Ca2N2F in C2/c, for T = 600 K by r2SCAN meta-GGA (remark: metallic, and in good metals electrons carry most of the heat; the lattice part leaves out scattering by electrons, so may be too high) => κL,a 3.1 W m⁻¹ K⁻¹, lattice thermal conductivity along the b axis 3.6 W m⁻¹ K⁻¹, κL,c 4.5 W m⁻¹ K⁻¹
GaPSe4 in I-4, for T = 600 K by r2SCAN+rVV10 => κL,a 1.4 W m⁻¹ K⁻¹, lattice thermal conductivity along the b axis 1.4 W m⁻¹ K⁻¹, κL,c 2.1 W m⁻¹ K⁻¹
double perovskite Sr2HoNbO6, for T = 300 K by r2SCAN meta-GGA => κL,a 2.8 W m⁻¹ K⁻¹, lattice thermal conductivity along the b axis 2.8 W m⁻¹ K⁻¹, κL,c 2.8 W m⁻¹ K⁻¹
LaCuO2 in P6_3/mmc, for T = 600 K by r2SCAN meta-GGA => κph 5.7 W m⁻¹ K⁻¹, kL (no isotope scattering) 5.7 W m⁻¹ K⁻¹, lattice thermal conductivity at a grain size of 100 nm 3.5 W m⁻¹ K⁻¹, phonon thermal diffusivity Dph 2.6 mm²/s, heat capacity at constant volume (Cv) 2.18 MJ/(m³ K), heat-capacity-weighted anharmonic phonon linewidth as a percentage of frequency 6.0
ordered Sr0.25Ca0.75S in Cmmm, for T = 300 K by r2SCAN meta-GGA => κph 10 W m⁻¹ K⁻¹, kL (no isotope scattering) 11 W m⁻¹ K⁻¹, lattice thermal conductivity at a grain size of 100 nm 6.0 W m⁻¹ K⁻¹, phonon thermal diffusivity Dph 6.6 mm²/s, heat capacity at constant volume (Cv) 1.59 MJ/(m³ K), heat-capacity-weighted anharmonic phonon linewidth as a percentage of frequency 0.85
YScS3 in Pnma, at 300 K by r2SCAN meta-GGA => κph 2.2 W m⁻¹ K⁻¹, kL (no isotope scattering) 2.3 W m⁻¹ K⁻¹, lattice thermal conductivity at a grain size of 100 nm 1.8 W m⁻¹ K⁻¹, phonon thermal diffusivity Dph 1.3 mm²/s, heat capacity at constant volume (Cv) 1.77 MJ/(m³ K), heat-capacity-weighted anharmonic phonon linewidth as a percentage of frequency 2.4
β-sodium metagallate, for T = 600 K by r2SCAN meta-GGA => κph 4.5 W m⁻¹ K⁻¹, kL (no isotope scattering) 4.5 W m⁻¹ K⁻¹, lattice thermal conductivity at a grain size of 100 nm 3.5 W m⁻¹ K⁻¹, phonon thermal diffusivity Dph 1.5 mm²/s, heat capacity at constant volume (Cv) 2.94 MJ/(m³ K), heat-capacity-weighted anharmonic phonon linewidth as a percentage of frequency 4.2
manganese bismuth telluride (Bi2MnTe4) in R-3m, for T = 300 K by r2SCAN+rVV10 => κL,a 1.8 W m⁻¹ K⁻¹, lattice thermal conductivity along the b axis 1.8 W m⁻¹ K⁻¹, κL,c 0.66 W m⁻¹ K⁻¹